Computed values

formula	symmetry	method	result
Ge1 S2 Se3 Y6	C2/m	DFT-r2SCAN	width of hyperbolic range 0.00 eV; mean interband ε2 from 800 to 2500 nm 10
Mg-Pd-In compound Mg2Pd2In	Immm	DFT-r2SCAN	mean Bader basin volume (Mg) 6.5 Å³; mean Bader basin volume (Pd) 28.0 Å³; mean Bader basin volume (In) 23.3 Å³
NbMoGaC (niobium molybdenum gallium carbide)	P63mc	DFT-r2SCAN	electrons per atom (filled shells, Ga 4p) 2.1; band centre from the Fermi level (filled shells, Ga 4p) -3.34 eV; electrons per atom (filled shells, C 2p) 3.1; band centre from the Fermi level (filled shells, C 2p) -5.35 eV
Mg-Zn-Sn compound MgZnSn	F-43m	DFT-r2SCAN	shear modulus 30.4 GPa; Young's modulus 77.5 GPa; Poisson ratio 0.27; density 5.34 g/cm³; hydrostatic bulk modulus 57.2 GPa; universal anisotropy index 0.21
Cu3AuS2 (copper gold sulfide)	R-3m	DFT-r2SCAN	mean Bader basin volume (Cu) 18.3 Å³; mean Bader basin volume (Au) 27.3 Å³; mean Bader basin volume (S) 21.5 Å³
TiNb2AuN (titanium niobium gold nitride)	P4/mmm	DFT-r2SCAN	electrons per atom (filled shells, N 2p) 4.1; band centre from the Fermi level (filled shells, N 2p) -5.95 eV
KScSn2Br8 (potassium scandium tin bromide)	P2/m	r2SCAN+rVV10	hole mass (at 12° from the normal to the ab plane) 0.61 m_e; hole mass (at 12° from a) 2.0 m_e; hole mass (along b) 5.0 m_e
Cu1 Ni2 O6 Sb1	P1	r2SCAN+U	formation energy -1.19 eV/atom
C20H20N10NiO2S4	P-1	r2SCAN+rVV10	quadrupole coupling size (O) 8.58 MHz; highest NQR line (O) 2.54 MHz
Sr2PtAu	P21/m	DFT-r2SCAN	mean Bader basin volume (Sr) 20.1 Å³; mean Bader basin volume (Pt) 36.1 Å³; mean Bader basin volume (Au) 34.8 Å³
manganese distannide	I4/mcm	DFT-r2SCAN	shear modulus 34.0 GPa; Young's modulus 84.9 GPa; Poisson ratio 0.25; density 7.47 g/cm³; hydrostatic bulk modulus 56.0 GPa; universal anisotropy index 0.28
trigonal lithium hexafluorozirconate	-	DFT-r2SCAN	electron effective mass 9.70 m_e
Ba-Pt-Bi compound BaPtBi	C2/m	r2SCAN+rVV10	plasma frequency 3.18 eV; rms Fermi velocity 4.95 ×10⁵ m/s; resistivity times mean free path 28.5 ×10⁻¹⁶ Ω m²; lowest plasma frequency 0.96 eV; highest plasma frequency 4.29 eV; resistivity times mean free path along best axis 20.2 ×10⁻¹⁶ Ω m²
Cd1 Cu2 Se4 Si1	I-42m	DFT-HSE06	calculated least direct gap 1.52 eV; calculated band gap with spin-orbit coupling 1.48 eV
Au4In	Imma	DFT-r2SCAN	plasma frequency 6.77 eV; rms Fermi velocity 11.1 ×10⁵ m/s; resistivity times mean free path 12.5 ×10⁻¹⁶ Ω m²; lowest plasma frequency 5.64 eV; highest plasma frequency 7.45 eV; resistivity times mean free path along best axis 10.5 ×10⁻¹⁶ Ω m²
Y-Cu-In compound Y4Cu3In	Pmm2	DFT-r2SCAN	elastic constant (C44) 32.3 GPa; elastic constant (C55) 5.2 GPa; elastic constant (C66) 44.0 GPa
FeTeCl7	P1	r2SCAN+U+rVV10	gap slope with pressure -148 meV/GPa; calculated gap slope with log volume 1.73 eV; calculated least direct gap slope with log volume 1.44 eV; log moment slope with log volume 0.03; hydrostatic bulk modulus 11.7 GPa
Tl2ZnBr4 (thallium zinc bromide)	P21/m	r2SCAN+rVV10	electron mass (along b) 0.45 m_e; electron mass (at 16° from c) 0.47 m_e; electron mass (at 16° from the normal to the bc plane) 0.85 m_e
RbGaAs (rubidium gallium arsenide)	C2/m	r2SCAN+rVV10	electron mass (along b) 0.14 m_e; electron mass (at 3° from [10−1]) 0.27 m_e; electron mass (at 15° from [101]) 0.43 m_e
Cs4HCl2F	P2/m	r2SCAN+rVV10 shifted to the HSE06 gap	refractive index at long wavelengths 1.61; electronic permittivity 2.59; refractive index at 589 nm 1.63; birefringence at long wavelengths 0.008; birefringence at 589 nm 0.009; Abbe number 37
AgRhF5 (silver rhodium fluoride)	C2/c	DFT-r2SCAN	plasma frequency 0.80 eV; rms Fermi velocity 1.15 ×10⁵ m/s; resistivity times mean free path 94.8 ×10⁻¹⁶ Ω m²; lowest plasma frequency 0.36 eV; highest plasma frequency 1.19 eV; resistivity times mean free path along best axis 45.1 ×10⁻¹⁶ Ω m²
Ce2YN3 (cerium yttrium nitride)	Immm	DFT-r2SCAN	reflectance (450 nm) 22 %; reflectance (550 nm) 34 %; reflectance (633 nm) 28 %; reflectance (650 nm) 26 %
Pr2SmN3 (praseodymium samarium nitride)	P-3m1	DFT-r2SCAN	electron density of states mass 0.36 m_e; effective density of conduction states at 300 K 5.5e+18 per cm³; distance to the next conduction band 3.13 eV; hole mass 0.45 m_e; hole density of states mass 1.2 m_e; effective density of valence states at 300 K 3.1e+19 per cm³
double perovskite Ba2HoSbO6	-	DFT-r2SCAN	volume 14.9 Å³/atom
Ba-Y-Ag compound BaY5Ag6	Cmmm	DFT-r2SCAN	plasma frequency 3.76 eV; rms Fermi velocity 4.67 ×10⁵ m/s; resistivity times mean free path 17.2 ×10⁻¹⁶ Ω m²; lowest plasma frequency 3.61 eV; highest plasma frequency 4.01 eV; resistivity times mean free path along best axis 15.3 ×10⁻¹⁶ Ω m²
Ag4AuTe5 (silver gold telluride)	I4/m	r2SCAN+rVV10	interband ε2 (3 eV) 8.4; interband ε2 (5 eV) 6.4
Ba3CaSn2	Ibam	r2SCAN with spin–orbit coupling	r2SCAN gap with the coupling 0.24 eV
ordered ZnSn0.5Ge0.5N2	Pmn21	DFT-r2SCAN	electrons per atom (filled shells, Zn 3d) 10; band centre from the valence band top (filled shells, Zn 3d) -5.41 eV; electrons per atom (filled shells, Sn 5s) 1.0; band centre from the valence band top (filled shells, Sn 5s) -8.61 eV; electrons per atom (filled shells, Sn 5p) 1.2; band centre from the valence band top (filled shells, Sn 5p) -4.11 eV
Cu1 Li2 Mg2 Pd1 Sn2	P-4m2	DFT-r2SCAN	mean Bader basin volume (Li) 3.5 Å³; mean Bader basin volume (Mg) 6.5 Å³; mean Bader basin volume (Pd) 28.1 Å³; mean Bader basin volume (Cu) 21.7 Å³; mean Bader basin volume (Sn) 31.5 Å³
Ca5SnCl12 (calcium tin chloride)	C2/m	r2SCAN+rVV10	volume 27.7 Å³/atom
Ti5Sb8 (titanium antimonide)	I4122	DFT-r2SCAN	volume 21.5 Å³/atom
MoGaGe (molybdenum gallium germanide)	Fdd2	DFT-r2SCAN	mean Bader basin volume (Mo) 15.8 Å³; mean Bader basin volume (Ga) 13.4 Å³; mean Bader basin volume (Ge) 15.9 Å³